Computed values

We ran HISS on hexagonal Ge2Ru3SiZr3 [P-62m, hexagonal] and found that its N(E) within ~0.4 eV of E_F is 0.306 states/eV per atom. When tetragonal P2S6Zr [P42/m, tetragonal] is calculated with PBE0, the calculated largest eigenvalue gap in the neighborhood of the Fermi level is 3.297 eV and the calculated energy gap between occupied and unoccupied states is 3.297 eV. We ran LDA on a (001) slab of Nb-Ru compound Nb2Ru (slab thickness of about 10 Å) and found that its N(E) within ~0.2 eV of E_F is 1.518 states/eV per atom. When a (001) slab of CeClTe (~8 Å thick, outermost Te replaced by O) is calculated with HSE12s, the largest on-site spin moment is 0.994 Bohr magnetons. When the neutral V_Ag defect in triclinic barium silver zinc fluoride (BaAg2ZnF8) [P-1, triclinic] (36-atom cell, μ_i = μ_i(pure element)) is calculated with optPBE-vdW (remark: doubtful: it includes the strain energy of another functional's geometry), the energy of formation is 2.1 eV. When the (100) surface of CuIn [I4/m] (14.1 Å film) is calculated with HSE06, the work function φ is 4.1 eV. When the neutral P_As defect in orthorhombic Al2AsGa2P3 [Cmm2, orthorhombic] (32-atom cell, μ_i = μ_i(pure element)) is calculated with PBEsol, the energy of formation is -0.3 eV. We ran r2SCAN on IrNi6Cu5 [Immm] (remark: doubtful) and found that its volume is 11 Å3/atom. We ran TM on a neutral Au vacancy (site 1 of 3) in Sr2Au4Ge3As [P-4m2] (30-atom cell, from the pure elements) (remark: doubtful: it includes the strain energy of another functional's geometry) and found that its energy of formation is 1.3 eV. When a neutral Li interstitial in NaAgCl6 [P-1] (32-atom cell) is calculated with rVV10, the largest atomic shift in the host crystal is 0.367 Å. We ran PBEsol on the (10-10) surface of hexagonal magnesium copper phosphide (Mg2Cu3P) [P63/mmc, hexagonal] (8.6 Å thin film) and found that its surface energy σ is 1.2 J m⁻². We ran PBEsol on rhombohedral Sr-Ag-Pt compound Sr6AgPt [R-3, rhombohedral] and found that its N(E) within ~0.4 eV of E_F is 0.752 states/eV per atom and its ΔE_mix vs. R-3c Sr3Pt and R-3c Sr3Ag is -11.57 meV/atom. When orthorhombic palladium nickel telluride (Pd2NiTe2) [Ibam, orthorhombic] is calculated with HSE06 (remark: doubtful: it includes the strain energy of another functional's geometry), the E_f is -0.4 eV/atom. We ran r²SCAN+rVV10 on tetragonal Ti-Pt compound Ti5Pt3 [P-4m2, tetragonal] and found that its N(E) within ~0.4 eV of E_F is 0.762 states/eV per atom. We ran vdW-DF on I substituting for Te (site 3 of 4) in Cd2ZnSeTe2 [P3m1] (1 in 16) (remark: doubtful: it includes the strain energy of another functional's geometry) and found that its substitution energy is -0.1 eV. When the neutral C_N defect in tetragonal C4HgN4Rb2 [I41/amd, tetragonal] (44-atom simulation cell) is calculated with DD-r²SCANH (remark: doubtful), the calculated largest eigenvalue gap in the neighborhood of the Fermi level is 5.612 eV. When the (001) surface of monoclinic indium aluminum selenide (InAlSe2) [C2/c, monoclinic] (7.4 Å thin film) is calculated with HSE06, the conduction band minimum below the vacuum level is 3.3 eV. When monoclinic Bi6S5SeTe3 [Cm, monoclinic] is calculated with LDA, the effective mass of electrons is 0.16 m_0. When the (100) surface of tetragonal Cs3FH2 [I4/mmm, tetragonal] (6.5 Å thin film) is calculated with HSE06, the conduction band minimum below the vacuum level is 0.8 eV. We ran HSE06 on Hg2Mg5CdTe8 [Pm] and found that its calculated VBM–CBM gap is 1.4 eV. We ran PBEsol on Ga substituting for Cd (site 2 of 2) in CdZnO2 [P2] (1 in 6) and found that its calculated energy gap between occupied and unoccupied states is 0.000 eV. When the Hf_Nb defect in tetragonal Nb-Mo compound Nb4Mo5 [I4/mmm, tetragonal] (1/12 substitution) is calculated with optB86b-vdW, the N(E) within ~0.4 eV of E_F is 0.646 states/eV per atom. When cubic Zr-Pd-In compound Zr6PdIn [Pm-3, cubic] is calculated with PBEsol, the N(E) within ~0.4 eV of E_F is 1.042 states/eV per atom. We ran HSE03 on the Zn_Al defect in orthorhombic Sc-In-Al compound Sc5In2Al [Fmmm, orthorhombic] (1/4 substitution) and found that its N(E) within ~0.4 eV of E_F is 0.861 states/eV per atom. We ran PBEsol on the Pb_Tl defect in a sheet of calcium thallium iodide (CaTlI3) (1/6 substitution) and found that its substitution energy is 1.4 eV. We ran optB88-vdW on Mn substituting for Co in TaCoNiSi3 [R3m] (1 in 4) and found that its N(E) within ~0.4 eV of E_F is 0.300 states/eV per atom. When the neutral Zn_Cd defect (next to 4 S) in trigonal CdS3SeZn3 [P3m1, trigonal] (48-atom cell, μ_i = μ_i(pure element)) is calculated with LDA (remark: doubtful: it includes the strain energy of another functional's geometry), the energy of formation is -0.5 eV. When the (11-20) surface of Co2AgAl4 [R3m] (4.2 Å film) is calculated with PBEsol, the work function φ is 4.2 eV. When the (001) surface of tetragonal scandium zirconium germanide (ScZrGe) [P4/nmm, tetragonal] (22.5 Å thin film) is calculated with rev-vdW-DF2 (remark: doubtful: it includes the strain energy of another functional's geometry), the surface energy σ is 1.1 J m⁻². When the Sn_Si defect in tetragonal iron iridium cobalt silicide (Fe4IrCoSi2) [P-4m2, tetragonal] (1/8 substitution) is calculated with PBEsol, the total spin moment m_s of the cell is 38.43 Bohr magnetons and the largest on-site spin moment is 2.728 Bohr magnetons. When the (110) surface of NiAu5In4 [C2/m] (11.8 Å film) is calculated with HISS, the work function φ is 4.3 eV. When the (100) surface of tetragonal Pt-Zn-Ga compound Pt4Zn3Ga [I4/mmm, tetragonal] (10.0 Å thin film) is calculated with BEEF-vdW (remark: doubtful: it includes the strain energy of another functional's geometry), the surface energy σ is 1.4 J m⁻².